First-principles data

Cl in place of one Rh atom 2.2 Å below the stepped Rh(211) surface, Cl relaxes off the site by BEEF-vdW on rescaled rev-vdW-DF2 geometries (remark: the same calculation in rev-vdW-DF2 missed its lab check on pure metals; metastable, as the impurity lies over 1 eV lower away from the site) => substitution energy ΔE_sub (Cl source: HCl gas minus 0.5 H2, Rh sink: solid Rh) 3.04 eV, segregation energy relative to the equivalent site 4.5 Å below the surface (negative if this site is favored) -0.49 eV